compound; space group; method; near-Fermi-level density of states (DOS, window half-width ≈ 0.4 eV) [states/eV per atom]
SrZr2Pt2; I4/mmm; r²SCAN; 0.536